Calculated properties

crystal & symmetry & case & theory & result \\
\hline
Mo2Co3Si & P63/mmc & double counting: fixed, bands: r2scan, kelvin: 600 & r²SCAN+DMFT at 600 K with a fixed double counting & relative DMFT spectral weight of the magnetic ions at the poorer gap edge (taken as 0 for no gap or a gap set by a wide band) 0.00 % \\
monoclinic Hf3Te5 & C2/c, #15 & - & r²SCAN+rVV10 & volume per atom 28.6 Å^3/atom \\
monoclinic Ti3VFe4Sb4 & Pm, #6 & - & DFT (r2SCAN) & bulk modulus B_0 94 GPa \\
V2ZnSn2 & Pbcm & - & DFT (r2SCAN) & ρ 7.45 g/cm3; energy above the lowest-energy combination of other phases 125 meV per atom; E_coh 3.46 eV per atom; N(E_F) 0.46 per eV per atom \\
rhombohedral Zr3Ti2Mn3 & R3m, #160 & - & DFT (r2SCAN) & formation energy -0.07 eV per atom \\
trigonal CaIn3Ge4 & P3m1, #156 & - & DFT (r2SCAN) & volume per atom 25.1 Å^3/atom \\
double perovskite La2NiRuO6 & - & - & DFT (r2SCAN) & formation energy -2.51 eV per atom \\
BiPt3O4 & Pm-3n & - & DFT (PBEsol) & net magnetization 0.00 μB/atom \\
orthorhombic BaNi2TiO6 & Ama2, #40 & - & r²SCAN+U & net magnetization 0.00 μB/atom \\
orthorhombic Li3Fe2IrAs3 & Pmmn, #59 & double counting: fixed, bands: r2scan, kelvin: 600 & r²SCAN+DMFT at 600 K with a fixed double counting, paramagnetic & paramagnetic DMFT band gap 0.0 eV; largest screened local moment along one axis from paramagnetic DMFT 1.03 μ_B; largest instantaneous local magnetic moment along one axis from DMFT 2.05 μ_B \\
rhombohedral Nb15Al3Sn2(01-18) slab & R32, #155 & - & DFT (r2SCAN) & work function Φ 3.93 eV \\
monoclinic rubidium lead trichloride & Cm, #8 & - & r²SCAN+rVV10 & formation energy -1.72 eV per atom \\
Cs2CuGaI6 & Imm2 & - & r²SCAN+rVV10 & ρ 4.66 g/cm3; energy above the lowest-energy combination of other phases 44 meV per atom; E_coh 2.73 eV per atom \\
trigonal HgGa2S2 & P-3m1, #164 & - & r²SCAN+rVV10 & ρ 6.46 g/cm3; energy above the lowest-energy combination of other phases 201 meV per atom; E_coh 3.01 eV per atom; N(E_F) 0.37 per eV per atom \\
orthorhombic silver indium sulfide & Pna21, #33 & - & a photovoltaic cell's simulation (drift-diffusion, with HSE06's gap and AMSET on r²SCAN's bands) & laser power converter efficiency at a wavelength of 405 nm 34.2 %; FF (laser, λ = 405 nm) 85 %; zero-bias spectral responsivity (SR) at a laser wavelength of 405 nm 320 mA/W; V_oc under 405 nm laser irradiation 1.25 V \\
orthorhombic ScTi2N & Cmmm, #65 & - & DFT (r2SCAN) & bulk modulus B_0 126 GPa \\
triclinic Mg3Fe5Mo4O16 & P-1, #2 & - & r²SCAN+U & ρ 5.21 g/cm3; energy above the lowest-energy combination of other phases 1 meV per atom \\
trigonal AgCdTeI(11-22) slab & P3m1, #156 & - & r²SCAN+rVV10 & specific surface energy 0.34 J/m^2 \\
cubic MgMn3Ni4Sb4 & P-43m, #215 & - & DFT (r2SCAN) & volume per atom 17.4 Å^3/atom \\
triclinic Ni2O(SO4)2·9H2O & P1, #1 & - & HSE06+D3 & theoretical band gap 3.05 eV \\
orthorhombic TiFeAl & Cmcm, #63 & - & DFT (PBEsol) & volume per atom 13.6 Å^3/atom \\
orthorhombic Ca2MoCu & Immm, #71 & - & DFT (r2SCAN) & volume per atom 27.0 Å^3/atom \\
pyrite-type SiN2 & - & - & hybrid DFT (HSE06) & theoretical E_g (direct) 7.32 eV \\
triclinic K4FeTe3 & P1, #1 & - & hybrid DFT (HSE06) & theoretical band gap 1.93 eV \\
orthorhombic HfSi3 & Pmma, #51 & - & DFT (r2SCAN) & formation energy -0.39 eV per atom \\
rhombohedral Mg2In3CrS8 & R-3m, #166 & - & DFT (r2SCAN) & formation energy -1.08 eV per atom \\
monoclinic TaNb2O8 & C2/m, #12 & - & DFT (r2SCAN) & volume per atom 13.4 Å^3/atom \\
orthorhombic La2FeNi9 & Immm, #71 & - & DFT (r2SCAN) & bulk modulus B_0 142 GPa \\
cubic Fe3Ni & Pm-3n, #223 & - & DFT (r2SCAN) & theoretical band gap 0.00 eV \\
tetragonal CrIr2Ag & P4/mmm, #123 & - & DFT (r2SCAN) & net magnetization 0.22 μB/atom \\
monoclinic Hf3V2O8 & P2/c, #13 & - & DFT (r2SCAN) & ρ 8.36 g/cm3; energy above the lowest-energy combination of other phases 69 meV per atom; E_coh 7.19 eV per atom \\
orthorhombic Cu3InO6 & Cmmm, #65 & - & r²SCAN+U & ρ 6.40 g/cm3; energy above the lowest-energy combination of other phases 112 meV per atom \\